DFT results

formula & system & method & remark & Bader charge of Zr (ground state) [e] & Bader charge of Zr (with the core hole, counting its charge) [e] \\
\hline
hydroxylated m-ZrO$_{2}$($\bar{1}$11) with 2.3 terminal OH, 2.3 bridging OH and 2.3 H$_{2}$O per nm² & surface Zr atom (bonded to 6 O and H; 2.0 Å below the adsorbate-free surface's top heavy atom) beside the adsorbed product of the step O-H* + SiH3(NiPr2) → O-SiH3* + HNiPr2, surface coverage 0.75 nm⁻² & r2SCAN on r2SCAN+rVV10 geometries & the product may have lower forms & 2.65 & 2.69 \\